Computed values

| formula | space group | case | theory | remark | result |
|---|---|---|---|---|---|
| gas-phase ion-pair formation e⁻ + Ir(NMe2)2 → Ir(NMe2)⁻ + NMe2⁺ (rearranged) + e⁻ | - | - | ωB97M-V//ωB97X-D3(BJ) | not checked against measurements | thermodynamic threshold (T = 0 K) 8.22 eV |
| indium zinc oxide (amorphous, 1 In per 5 Zn) | - | O atom (bonded to 4 Zn; 2.67 Å from the defect) at interstitial H (charge -1; as H on metal; nearest metals Zn at 1.7 Å, Zn at 1.7 Å, Zn at 1.7 Å, Zn at 3.3 Å and Zn at 3.4 Å) | HSE06 on r2SCAN geometries | such values missed their lab check; a learned potential made the glass; usually not the lowest form at this charge; the sign means little, as η is near 1 | nuclear quadrupole coupling constant C_Q of ¹⁷O -2.99 MHz |
| slab of GaN(0001) passivated with NH2 on ¾ of its uppermost Ga atoms and NH3 on the remaining ¼, after one-for-one replacement of NH2 by Cl to a coverage of 5.7 Cl/nm² | - | surface unit cell of 1.05 nm² | rev-vdW-DF2//r2SCAN+rVV10 | the polar slab has an unscreened field | vacuum level shift relative to the unmodified surface, referenced to the electrostatic potential deep in the slab 1.26 eV |
| cubic La2O3 | Ia-3 | Cl on O's site | r2SCAN with HSE06 band edges | a further charge may be stable; this method missed its lab check | highest stable defect charge state 1 e; lowest value of q among the stable charge states 0.00 e |
| inward diffusion of O at the Si-terminated IrSi(011) surface | - | axes b < a < c, the most weakly bound atom of an adsorbed layer of 10.2 O atoms/nm² (8 per cell), with the others left on the surface, from its most stable site on the surface to that up to 2.15 Å deep | RPBE on rescaled rev-vdW-DF2 geometries | not checked against measurements; the layer reconstructs the surface, and other reconstructions may be lower; a whole plane shifted sideways, so it may depend on the slab's size; the highest saddle may be that of a move along the surface; the saddle leads to a state with a displaced host atom | effective barrier for the overall process, ZPE not included 2.55 eV |
| cluster of 6 Pd atoms on the bare GaAs(110) surface | - | best structure from the search, no reaction with the substrate | r2SCAN+rVV10 | this method missed its lab check; an atom lies within the surface; a larger cell may hold a lower, longer shape; rests on an intact structure that is metastable against reacting with the surface; this method wrongly makes the bulk metal magnetic | excess energy per atom relative to the bulk metal 0.48 eV |
| Cp on Rh(100) | - | - | rev-vdW-DF2 | - | q_ads (Bader) -0.16 e; adsorption-induced work function shift Δφ for a surface area of 1.16 nm² per adsorbate -0.71 eV; highest unscaled harmonic adsorbate frequency ω_max 3104 1/cm |
| initially bare Si(100), with buckled dimers (p(2×2)), after adsorbing 3.4 N per nm² | - | 1.18 nm² cell | r2SCAN+rVV10 | a rebuilt layer, which a real surface needn't reach | mean net atomic charge (Bader) before modification, surface Si that gains 1 added N neighbors 0.08 e; mean net atomic charge (Bader) after modification, surface Si with 1 added N neighbors 0.73 e; mean Si–Si back-bond length before modification, for back bonds that stay intact, surface Si bonded to 1 of the added N 2.366 Å; mean d(Si–Si) of intact back bonds, post-modification, surface Si with 1 added N 2.379 Å |
| 4H-carborundum | No. 186 | Cl incorporated on the C sublattice next to Sc incorporated on the Si sublattice, 4H polytype, charge +1, spin 1/2, on the quasi-cubic site of C and the quasi-cubic site of Si, about Cs symmetry, nucleus: Sc with 4 C at 2.06 to 2.36 Å and 1 Cl at 2.49 Å, part of the defect, 4.11 Å from the atom with the most spin | DD-PBE0 on HSE06 geometries | - | spin density integrated over the atom's Voronoi cell 0.003 electrons |
| bixbyite diindium trioxide | No. 206 | C incorporated on the O sublattice next to Ti incorporated on the In sublattice, C1-symmetric defect with net charge +1 | PBEsol at r2SCAN's lattice | - | C-O bond distance at the defect site 1.485 Å |
| amorphous In-Ga oxide (In:Ga = 2:1) | - | O atom (bonded to 3 In and 1 Ga; 3.74 Å from the defect) at an O vacancy (charge +2; the missing O was bonded to 1 In and 2 Ga; nearest metals Ga at 2.6 Å, In at 2.7 Å, In at 2.9 Å, Ga at 2.9 Å and Ga at 3.5 Å) | r²SCAN | such values missed their lab check; a learned potential made the glass; includes a lasting rearrangement of the glass | nuclear quadrupole coupling constant C_Q of ¹⁷O 1.96 MHz; EFG asymmetry parameter η 0.85 |
| gas-phase reaction Pt(NH2)F5 + NH3 → Pt(NH2)2F4 + HF | - | - | PW6B95-D3(BJ) on a saddle from the learned potential OrbMol-v2 | not checked against measurements; DFT didn't confirm this saddle; strong spin-orbit coupling is left out | electronic energy of the singlet transition state relative to the separated reactants -11.7 kJ/mol |
| amorphous In-Ga-Zn oxide (In:Ga:Zn = 4:1:1) | - | Zn atom (bonded to 4 O; 3.41 Å from the defect) at an O vacancy holding two H (charge 0; as two H on metals; the missing O was bonded to 4 In; nearest metals In at 2.1 Å, In at 2.2 Å, In at 2.3 Å, In at 2.4 Å and Ga at 3.2 Å) | r²SCAN | not checked against measurements; a learned potential made the glass; with the core hole its sign may differ | initial-state zinc 1s core-electron binding energy minus its mean value in the film without defects -0.38 eV; initial-state chemical shift of the Zn 1s XPS binding energy from the same atom's defect-free value -0.07 eV |
| wurtzite aluminium nitride | No. 186 | Tc incorporated on the Al sublattice, charge -2, spin 2, about Cs symmetry, nucleus: Al with 4 N at 1.82 to 1.91 Å, 3.01 Å from the atom with the most spin, mean of 2 alike | PBEsol on HSE06 geometries | - | ²⁷Al CQ -5.44 MHz; spin density integrated over the atom's Voronoi cell 0.030 electrons |
| ditantalum carbide (Ta2C) | No. 164 | B trapped at a vacancy of C | PBEsol on rescaled r2SCAN geometries | not checked against measurements | log₁₀ cv for 50% B trapping at 100 °C (cv in vacancies per host atom) -35.8; log₁₀ cv for 50% B trapping at 400 °C (cv in vacancies per host atom) -19.9; log₁₀ cv for 50% B trapping at 800 °C (cv in vacancies per host atom) -12.5 |
| the Mo vacancy on Si-terminated C11b MoSi2(101) | - | ideal cut, lowest-energy termination | r²SCAN | not checked against measurements; its lowest form is Si vacancy plus Si on Mo's site; may depend on the cell's size; uses lower magnetic states in which it wasn't relaxed; this ideal face wouldn't be stable in equilibrium; may not be converged with the cell's size | effective formation energy at 300 °C relative to the stoichiometric bulk crystal 0.55 eV |
| pristine TiN(100) | - | ordered monolayer of the carboxylic acid C8H8O2 (R-COOH → RCOO* + ½ H2, R = benzyl), molecules packed at 3.74 per nm², 1 to a cell | rev-vdW-DF2 | - | mean number of adsorbate–substrate bonds 2 per molecule; average O–Ti bond length (molecule–surface) 2.08 Å |
| substitutional Ga on the Si site near the interface of SiO2 on the polar faces of Al0.25Ga0.75N | - | 1.2 Å deep in a-SiO2 on N-face Al0.25Ga0.75N (000-1), interface 2, 1 N + 3 O neighbours | TASK | one site in one model; a metastable level in HSE06; includes a wider rearrangement of the stack; involves a charge at which the stack's own anions bond to each other; the same calculation in HSE06 missed its lab check | Fermi level position above the Al0.25Ga0.75N VBM where the stable charge state changes between +1 and 0 1.22 eV |
| an adlayer of CH3CH(CH2)CH3 on Al/Cu-terminated η2-CuAl(001) (axes b < c < a) | - | 1.23 nm² cell | optB88-vdW//rev-vdW-DF2 | not checked against measurements; the surface itself rearranges; a forced packing, past saturation | mean energy of formation per adsorbate from CH4(g) and H2(g) at 6.5 per nm² 2.84 eV |
| HfO2:Gd (Pca2₁, 6.25% cation-site substitution, 1.56% of O sites vacant for charge balance) | - | (111) layer under equibiaxial strain of -3%, one Hf30Gd2O63 special quasi-random cell, domain-wall-free switching through Pbcm with oxygen displaced across the cation layers | r2SCAN+rVV10 | 4f levels left out | transition-state cell volume normalized per cation site 31.93 Å3; calculated band gap Eg (at the transition state) 3.68 eV |
| amorphous In-Zn oxide (In:Zn = 2:1) | - | Zn atom (bonded to 4 O; 2.66 Å from the defect) at interstitial H (charge +1; as a hydroxyl; nearest metals Zn at 2.5 Å, In at 2.6 Å, In at 2.6 Å, Zn at 2.7 Å and In at 2.8 Å) | r²SCAN | not checked against measurements; a learned potential made the glass; without the cell's charged background, about 0.2 eV higher per unit of positive charge; with the core hole its sign may differ | initial-state zinc 1s core-electron binding energy minus its mean value in the film without defects 0.01 eV; initial-state chemical shift of the Zn 1s XPS binding energy from the same atom's defect-free value 0.21 eV |
| Si0.5Ge0.5(100)-(2×1), with one H on each dimer atom | - | band of the N-C stretch of CH3 bonded to N (mixed with the C-C stretch of CH3 bonded to C; 3 modes per cell) at the reacting site after the step Si-H* + Hf(NEtMe)4 → Si-Hf(NEtMe)3* + HNEtMe, 1.2 nm² cell | GGA-PBEsol | one random arrangement of the alloy; the product may have lower forms | intensity-weighted mean harmonic frequency 980 1/cm |
| acid dissociation [B(C6H6O7)(OH)(H2O)] ⇌ [B(C6H5O7)(OH)]⁻ + H2O + H⁺ in aqueous solution | - | ligand, in any protonation state: citrate | ωB97M-V/SMD//B3LYP-D4 with 12 explicit outer waters plus a DLPNO-CCSD(T) correction found without them | the same calculation in ωB97M-V/SMD missed its lab check; the method's mean absolute error on like measurements is 1.9 log units | −log₁₀ Ka (T = 25 °C) 1.7 |
| Al2SbAs | P-4m2 | Re on Al's site, an ordered alloy, in the growth that favours it most, with chemical potentials relative to the elements of -0.21 eV for Re and -0.48 eV for Al | r2SCAN+rVV10 with HSE06 band edges | not checked against measurements | charge-state +2 formation energy (EF at the VB maximum) 2.96 eV; charge-state +1 formation energy (EF at the VB maximum) 3.10 eV; charge-state 0 formation energy (EF at the VB maximum) 3.65 eV; charge-state -1 formation energy (EF at the VB maximum) 5.06 eV; charge-state -2 formation energy (EF at the VB maximum) 7.03 eV; formation energy with the Fermi level at midgap 3.65 eV |
| gaseous Cr(acac) | - | name: (acetylacetonato)chromium | binary-encounter-Bethe (BEB) theory on G0W0 levels//ωB97X-D3(BJ) | not checked against measurements | electron-impact total ionization cross section (TICS) at 50 eV 19.9 Å²; electron-impact total ionization cross section (TICS) at 70 eV 21.3 Å²; electron-impact total ionization cross section (TICS) at 100 eV 21.1 Å²; electron-impact total ionization cross section (TICS) at 200 eV 17.4 Å²; electron-impact total ionization cross section (TICS) at 500 eV 10.6 Å²; electron-impact total ionization cross section (TICS) at 1000 eV 6.55 Å² |
| GaSb | F-43m | in uniaxial strain normal to (110), lateral lattice held | r²SCAN | - | stored elastic energy at 1.2% elongation 1.3 meV/atom; stored elastic energy at 3% elongation 7.9 meV/atom; stored elastic energy at 6% elongation 30.0 meV/atom; stored elastic energy at 9% elongation 63.3 meV/atom; stored elastic energy at 12% elongation 105.6 meV/atom; stored elastic energy at 15% elongation 154.5 meV/atom |
| non-crystalline In–Ga–Zn oxide with [In]:[Ga]:[Zn] = 1:1:2 | - | Ga atom (bonded to 4 O; 3.51 Å from the defect) at an O vacancy holding one H (charge -1; as H on metal; the missing O was bonded to 1 In, 1 Ga and 2 Zn; nearest metals In at 1.7 Å, Zn at 2.1 Å, Zn at 2.2 Å, Ga at 2.6 Å and Ga at 3.5 Å) | LAK on r2SCAN geometries | such values missed their lab check; a learned potential made the glass; metals trap two of the electrons, and in HSE06 such forms are almost never as stable as charge +1 | nuclear quadrupole coupling constant C_Q of ⁷¹Ga 25.0 MHz |
| the reaction Ir(CH2CHCHCH2)(Cp)* → Ir(CH2CHCHCH2)* + (Cp)* on Ir(111) precovered with 1.9 (Cp) per nm² | - | 1.61 nm² cell | RPBE//rev-vdW-DF2 | the layer has a lower arrangement that the search missed; DFT didn't follow the whole path; it binds differently on the clean surface; the clean surface's value is doubtful | TS energy shift, covered minus clean surface, gas-referenced 0.65 eV |
| hydroxylated α-Al2O3 (0001) facet with bridge-bonded OH at a surface concentration of 15.3/nm² | - | surface O atom (bonded to H and 2 Al, and to Al of the adsorbate; level with the adsorbate-free surface's top heavy atom) beside the adsorbed product of the step O-AlMeCl* + O3 → O-AlCl(CH2-OOOH)* (earlier: AlMe2Cl monomer binds at O-H and loses Me as CH4), coverage = 0.73/nm2 | r2SCAN ΔSCF on r2SCAN+rVV10 geometries | its lab check passed, but had no case like this; the product may have lower forms | binding energy Eb of the oxygen 1s level with respect to the vacuum level of the surface without adsorbates (calibrated to one measured line) 536.67 eV; O 1s core-level shift with respect to the substrate line 2.43 eV; initial-state contribution to the O 1s core-level shift relative to the substrate peak 1.76 eV; relaxation contribution to the O 1s chemical shift with respect to the substrate peak 0.67 eV |
| monoclinic hafnium(IV) oxide | - | N incorporated on the O sublattice next to an O-site vacancy, O sites with 3 Hf ligands, mean bond length 2.08 Å, and 3 Hf ligands, mean bond length 2.08 Å, net spin moment 0 μB when the charge is +3 and 1 μB when it is +2, metastable geometry at charge +2 | DD-r2SCAN | one charge is never the lowest (negative U); such values missed their lab check | emission FWHM at 0 K for electron capture in charge state +3 0.50 eV |
| otherwise H-covered InN(0001) | - | reaction B(C2H5)3(g) + NH2* → NH(B(C2H5)2)* + C2H6(g) (exchange with a surface group; the two bonds swap partners) at a surface In atom, H on three top atoms in four, a neighbouring In bears H, 1.30 nm² cell | rev-vdW-DF2//r2SCAN+rVV10 | not checked against measurements; the surface rearranged as it relaxed | adsorption energy before reaction (negative if bound) -0.99 eV; E_rxn (separated products vs. separated reactants) -0.75 eV; ΔE_rxn from the separated reactants to the adsorbed products, prior to desorption -1.17 eV; energy cost of desorbing the gaseous product from the surface 0.42 eV |
| pre-reaction complex of the gas-phase protolysis InCl3 + (CH3)2NNH2 → In(CH3N(CH3)NH)Cl2 + HCl | - | multiplicity = 1 | ωB97X-D3(BJ) | - | r(In–Cl) of the scissile bond 2.33 Å; Mayer bond order of the In–Cl bond broken in the reaction 0.95; r(H–N) of the scissile bond 1.02 Å; Mayer bond order of the H–N bond broken in the reaction 0.96; In–N distance (bond formed in the reaction) 2.24 Å; In-N Mayer bond order (bond formed by the reaction) 0.47 |